Computed values

DFT-r2SCAN predicts that Ca₆PN₂ in C2/m, monoclinic has a principal EFG component V_zz at the P site of 2.73 ×10²¹ V/m², an EFG asymmetry parameter η at the P site of 0.39, a principal EFG component V_zz at the N site of -1.03 ×10²¹ V/m², an EFG asymmetry parameter η at the N site of 0.83, a N NQCC (absolute value) of 0.510 MHz and a highest N NQR frequency of 0.488 MHz. DFT-r2SCAN gives Ba₂CaRe₂N₆ in C2/m, monoclinic a principal EFG component V_zz at the Ba site of 7.15 ×10²¹ V/m², an EFG asymmetry parameter η at the Ba site of 0.23, a Ba NQCC (absolute value) of 40.8 MHz, a highest Ba NQR frequency of 20.6 MHz, a principal EFG component V_zz at the Ca site of -2.49 ×10²¹ V/m² and an EFG asymmetry parameter η at the Ca site of 0.32. r²SCAN+rVV10 gives Hf₃Se₂ in I4/mmm, tetragonal a principal EFG component V_zz at the Se site of 6.02 ×10²¹ V/m² and an EFG asymmetry parameter η at the Se site of 0.00. DFT-r2SCAN gives Ba₂Pd₆ZnAs in C2/m, monoclinic a principal EFG component V_zz at the Ba site of 2.14 ×10²¹ V/m², an EFG asymmetry parameter η at the Ba site of 0.67, a Ba NQCC (absolute value) of 12.2 MHz, a highest Ba NQR frequency of 6.56 MHz, a principal EFG component V_zz at the Zn site of -11.7 ×10²¹ V/m² and an EFG asymmetry parameter η at the Zn site of 0.22.